DFT-r2SCAN run on Hf2InZn2 in P4/mbm finished: imaginary dielectric function ε2 (interband only) at 0.5 eV = 47, imaginary dielectric function ε2 (interband only) at 0.75 eV = 27, imaginary dielectric function ε2 (interband only) at 1 eV = 23, imaginary dielectric function ε2 (interband only) at 1.25 eV = 22, imaginary dielectric function ε2 (interband only) at 1.5 eV = 24, imaginary dielectric function ε2 (interband only) at 2 eV = 23
DFT-r2SCAN run on Sc4ZrRu in P4/mmm finished: n(Sc 3d) per atom summed over filled states = 1.8, occupied Sc 3d band center relative to the Fermi level = -1.34 eV, n(Zr 4d) per atom summed over filled states = 3.3, occupied Zr 4d band center relative to the Fermi level = -1.13 eV, n(Ru 4d) per atom summed over filled states = 7.5, occupied Ru 4d band center relative to the Fermi level = -2.27 eV
r2SCAN+U run on FeSnWO6 in C2/c finished: energy above the ground-state hull = 100 meV per atom, volumetric mass density = 7.44 g/cm3
r2SCAN+rVV10 shifted to the HSE06 gap run on BiCl6Na3 in R-3 finished: refractive index perpendicular to the c axis at 589 nm = 1.82, index of refraction along c at a wavelength of 589 nm = 1.87
DFT-r2SCAN run on Dion–Jacobson LaNb2O7Rb in P4/mmm finished: formation energy per atom = -3.09 eV atom⁻¹
r2SCAN+rVV10 run on Ca2Cl6LiTl in R3 finished: electron band mass = 1.10 mₑ
DFT-r2SCAN run on Ni8N in Fm-3m finished: imaginary dielectric function ε2 (interband only) at 0.5 eV = 131, imaginary dielectric function ε2 (interband only) at 0.75 eV = 67, imaginary dielectric function ε2 (interband only) at 1 eV = 53, imaginary dielectric function ε2 (interband only) at 1.25 eV = 30, imaginary dielectric function ε2 (interband only) at 1.5 eV = 27, imaginary dielectric function ε2 (interband only) at 2 eV = 20
DFT-r2SCAN run on CaScInGa in P4mm finished: atomic volume = 23.1 Å^3/atom
DFT-r2SCAN run on Pt3Y7 in P63mc finished: modulus of elasticity in shear = 19.1 GPa, elastic modulus (E) = 52.1 GPa, Poisson's ratio = 0.36, volumetric mass density = 7.44 g/cm3, hydrostatic bulk modulus = 62.4 GPa, universal anisotropy = 0.26
DFT-r2SCAN run on SbSc5Sn2 in I4/mcm finished: orbital-resolved DOS at EF for Sc 3d (eV⁻¹ per Sc atom) = 1.07, orbital-resolved DOS at EF for Sn 5s (eV⁻¹ per Sn atom) = 0.008, orbital-resolved DOS at EF for Sn 5p (eV⁻¹ per Sn atom) = 0.21, orbital-resolved DOS at EF for Sb 5s (eV⁻¹ per Sb atom) = 0.005, orbital-resolved DOS at EF for Sb 5p (eV⁻¹ per Sb atom) = 0.049
r2SCAN+rVV10 run on PbCd3Cl8 in R-3m finished: electron effective mass mn* (density of states) = 0.46 mₑ, CB effective density of states at 300 K = 7.8e+18 cm^-3, E_CB2 − E_CB1 = 0.88 eV, hole effective mass = 2.4 mₑ, hole DOS effective mass = 8.8 mₑ, VB effective density of states at 300 K = 6.6e+20 cm^-3
r2SCAN+rVV10 run on Ag2BaSeSiTe3 in P1 finished: hole effective mass along a direction 26° from [111] = 0.24 mₑ, hole effective mass along a direction 2° from [1−11] = 0.31 mₑ, hole effective mass along a direction 21° from [10−1] = 0.51 mₑ